cubic InPdBa2O6 [Fm-3m, #225]; r2SCAN meta-GGA; colour CIELAB (L*) 61; colour CIELAB (a*) -2; colour CIELAB (b*) -4; colour CIELAB (C*) 4
orthorhombic Zn8Au2Ir [Immm, #71]; r2SCAN meta-GGA; colour CIELAB (L*) 80; colour CIELAB (a*) 2; colour CIELAB (b*) 1; colour CIELAB (C*) 2
Mn2NiPd5 [I4/mmm]; r2SCAN meta-GGA; colour CIELAB (L*) 80; colour CIELAB (a*) -1; colour CIELAB (b*) -4; colour CIELAB (C*) 4
CrPd2Pt [P4/mmm]; r2SCAN meta-GGA; colour CIELAB (L*) 81; colour CIELAB (a*) 4; colour CIELAB (b*) 1; colour CIELAB (C*) 5
orthorhombic PtNiLa2 [Amm2, #38]; r2SCAN meta-GGA; colour CIELAB (L*) 78; colour CIELAB (a*) -1; colour CIELAB (b*) 5; colour CIELAB (C*) 5
tetragonal Fe2ScSi2 [I4/mmm, #139]; r2SCAN meta-GGA; colour CIELAB (L*) 75; colour CIELAB (a*) 1; colour CIELAB (b*) 4; colour CIELAB (C*) 4
hexagonal In2Pd4YBa [P-6m2, #187]; r2SCAN meta-GGA; colour CIELAB (L*) 73; colour CIELAB (a*) 7; colour CIELAB (b*) 8; colour CIELAB (C*) 11
monoclinic Ag6Sc2Y [C2/m, #12]; r2SCAN meta-GGA; colour CIELAB (L*) 77; colour CIELAB (a*) -2; colour CIELAB (b*) 4; colour CIELAB (C*) 4
orthorhombic Zn2MoTi3 [Cmmm, #65]; r2SCAN meta-GGA; colour CIELAB (L*) 78; colour CIELAB (a*) 1; colour CIELAB (b*) -1; colour CIELAB (C*) 2
Nb3GaN [Cmcm]; r2SCAN meta-GGA; colour CIELAB (L*) 80; colour CIELAB (a*) -1; colour CIELAB (b*) 2; colour CIELAB (C*) 2
YRhSi [P4/nmm]; r2SCAN meta-GGA; colour CIELAB (L*) 75; colour CIELAB (a*) 0.00; colour CIELAB (b*) 4; colour CIELAB (C*) 4
L12 ZrPt3 [Pm-3m]; r2SCAN meta-GGA; colour CIELAB (L*) 80; colour CIELAB (a*) 3; colour CIELAB (b*) -3; colour CIELAB (C*) 4
tetragonal AlSc5 [P4/mmm, #123]; r2SCAN meta-GGA; colour CIELAB (L*) 75; colour CIELAB (a*) 2; colour CIELAB (b*) 0.00; colour CIELAB (C*) 2
orthorhombic ordered Zr0.8Ti0.2 [Ibam, #72]; r2SCAN meta-GGA; colour CIELAB (L*) 81; colour CIELAB (a*) -1; colour CIELAB (b*) 0.00; colour CIELAB (C*) 1
monoclinic Al2Au3Mg2 [C2/m, #12]; r2SCAN meta-GGA; colour CIELAB (L*) 84; colour CIELAB (a*) 0.00; colour CIELAB (b*) -3; colour CIELAB (C*) 3
cubic AuCu [Pm-3m, #221]; r2SCAN meta-GGA; colour CIELAB (L*) 86; colour CIELAB (a*) 2; colour CIELAB (b*) 13; colour CIELAB (C*) 13